DFT-r2SCAN gives Sc2PdAg (P4/mmm) a plasma energy of 5.99 eV, a √⟨v_F²⟩ of 5.98 ×10⁵ m/s, an electrical resistivity times electron MFP of 8.46 ×10⁻¹⁶ Ω m², a minimum plasma frequency of 5.89 eV, a largest principal value of ωp of 6.04 eV and a resistivity–mean free path product along the best axis of 8.38 ×10⁻¹⁶ Ω m².

DFT-r2SCAN gives MnPd4Ag (Pmmm) a plasma energy of 4.46 eV, a √⟨v_F²⟩ of 5.64 ×10⁵ m/s, an electrical resistivity times electron MFP of 15.5 ×10⁻¹⁶ Ω m², a minimum plasma frequency of 3.78 eV, a largest principal value of ωp of 5.13 eV and a resistivity–mean free path product along the best axis of 13.2 ×10⁻¹⁶ Ω m².

DFT-r2SCAN gives La2Al (Pnma) a plasma energy of 2.09 eV, a √⟨v_F²⟩ of 2.68 ×10⁵ m/s, an electrical resistivity times electron MFP of 31.9 ×10⁻¹⁶ Ω m², a minimum plasma frequency of 1.72 eV, a largest principal value of ωp of 2.35 eV and a resistivity–mean free path product along the best axis of 26.0 ×10⁻¹⁶ Ω m².

r2SCAN+rVV10 gives Cs3NaU2S6 (C2/m) a plasma energy of 0.34 eV, a √⟨v_F²⟩ of 1.12 ×10⁵ m/s, an electrical resistivity times electron MFP of 495 ×10⁻¹⁶ Ω m², a minimum plasma frequency of 0.07 eV, a largest principal value of ωp of 0.47 eV and a resistivity–mean free path product along the best axis of 274 ×10⁻¹⁶ Ω m².

DFT-r2SCAN gives Pt8ZnAl2 (C2/m) a plasma energy of 3.47 eV, a √⟨v_F²⟩ of 3.41 ×10⁵ m/s, an electrical resistivity times electron MFP of 16.2 ×10⁻¹⁶ Ω m², a minimum plasma frequency of 3.14 eV, a largest principal value of ωp of 3.94 eV and a resistivity–mean free path product along the best axis of 13.7 ×10⁻¹⁶ Ω m².

DFT-r2SCAN predicts that Ba2ZnTcO6 (Fm-3m) has a plasma energy of 1.15 eV, a √⟨v_F²⟩ of 1.37 ×10⁵ m/s, an electrical resistivity times electron MFP of 59.0 ×10⁻¹⁶ Ω m² and a spin polarization of the current of 100 %.

DFT-r2SCAN gives Co2Sn3 (R-3c) a plasma energy of 3.76 eV, a √⟨v_F²⟩ of 5.11 ×10⁵ m/s, an electrical resistivity times electron MFP of 20.9 ×10⁻¹⁶ Ω m², a minimum plasma frequency of 2.90 eV, a largest principal value of ωp of 4.13 eV and a resistivity–mean free path product along the best axis of 17.7 ×10⁻¹⁶ Ω m².

r2SCAN+rVV10 predicts that BaCa3Pt (I4mm) has a plasma energy of 1.15 eV, a √⟨v_F²⟩ of 2.20 ×10⁵ m/s, an electrical resistivity times electron MFP of 91.7 ×10⁻¹⁶ Ω m², a minimum plasma frequency of 1.13 eV, a largest principal value of ωp of 1.18 eV and a resistivity–mean free path product along the best axis of 89.3 ×10⁻¹⁶ Ω m².